DFT-r2SCAN predicts that neutral antisite Sb on the Ni sublattice in NiCaSb₂ (space group P4/nmm) (calculated in a cell of 32 atoms) has a mean outward shift of the defect site's first shell of neighbours of 0.395 Å and a largest shift of a host atom of 0.418 Å. DFT-r2SCAN gives a neutral Al-site vacancy (site 3 of 3) in Al₃Ga₂In₃As₈ (space group Cm) (calculated in a cell of 48 atoms) a mean outward shift of the defect site's first shell of neighbours of -0.558 Å and a largest shift of a host atom of 2.094 Å. DFT-r2SCAN gives neutral antisite Cu on the Pd sublattice (next to 6 Cu, 3 In and 3 Pd) in In₂Cu₃Pd₄ (space group C2/m) (calculated in a cell of 36 atoms) a mean outward shift of the defect site's first shell of neighbours of -0.033 Å and a largest shift of a host atom of 0.078 Å. DFT-r2SCAN gives a neutral Ta vacancy in LaTaN2O (space group Pbcm) (40-atom cell) a mean outward shift of the defect site's first shell of neighbours of 0.061 Å and a largest shift of a host atom of 0.223 Å. DFT-r2SCAN predicts that a neutral Ba vacancy in Ba2Pt8As (space group Cm) (33-atom cell) has a mean outward shift of the defect site's first shell of neighbours of -0.051 Å and a largest shift of a host atom of 0.195 Å. DFT-r2SCAN gives a neutral Ba-site vacancy in BaSi₂ (space group P4₃32) (calculated in a cell of 48 atoms) a mean outward shift of the defect site's first shell of neighbours of -0.007 Å and a largest shift of a host atom of 0.114 Å. DFT-r2SCAN predicts that a neutral Li-site vacancy (3-fold site) in Li₂S (space group Pnma) (calculated in a cell of 48 atoms) has a mean outward shift of the defect site's first shell of neighbours of 0.134 Å and a largest shift of a host atom of 0.185 Å. DFT-r2SCAN predicts that a neutral Ga-site vacancy in BiGa₂SbO₈ (space group Cmmm) (calculated in a cell of 48 atoms) has a mean outward shift of the defect site's first shell of neighbours of 0.093 Å and a largest shift of a host atom of 0.186 Å. DFT-r2SCAN predicts that neutral antisite Zn on the Sc sublattice in ZnSc₂Mg (space group P4/mmm) (calculated in a cell of 32 atoms) has a mean outward shift of the defect site's first shell of neighbours of -0.064 Å and a largest shift of a host atom of 0.080 Å. DFT-r2SCAN gives a neutral Na vacancy in RbNaMg2P2 (space group P4mm) (24-atom cell) a mean outward shift of the defect site's first shell of neighbours of -0.008 Å and a largest shift of a host atom of 0.086 Å. DFT-r2SCAN predicts that a neutral Zn-on-Mg antisite (site 2 of 2) in Mg3Cd2ZnTe6 (space group P-4m2) (48-atom cell) has a mean outward shift of the defect site's first shell of neighbours of -0.111 Å and a largest shift of a host atom of 0.120 Å. DFT-r2SCAN gives a neutral Al-site vacancy in AlIn₃As₂Sb₂ (space group Pmm2) (calculated in a cell of 32 atoms) a mean outward shift of the defect site's first shell of neighbours of -0.145 Å and a largest shift of a host atom of 0.268 Å. DFT-r2SCAN gives a neutral Al-site vacancy (site 3 of 3) in Al₅GaAs₆ (space group P2) (calculated in a cell of 24 atoms) a mean outward shift of the defect site's first shell of neighbours of -0.027 Å and a largest shift of a host atom of 0.085 Å. DFT-r2SCAN gives a neutral Al-on-Sc antisite (site 2 of 2) in YSc4AlN6 (space group P2/m) (24-atom cell) a mean outward shift of the defect site's first shell of neighbours of -0.033 Å and a largest shift of a host atom of 0.422 Å. DFT-r2SCAN predicts that a neutral Hf-site vacancy (site 2 of 2) in Hf₃Sr₂BaO₉ (space group P4/mmm) (calculated in a cell of 30 atoms) has a mean outward shift of the defect site's first shell of neighbours of 0.040 Å and a largest shift of a host atom of 0.210 Å. DFT-PBEsol gives a neutral Sr-site vacancy in SnHgSr (space group Cmc2₁) (calculated in a cell of 24 atoms) a mean outward shift of the defect site's first shell of neighbours of -0.074 Å and a largest shift of a host atom of 0.183 Å.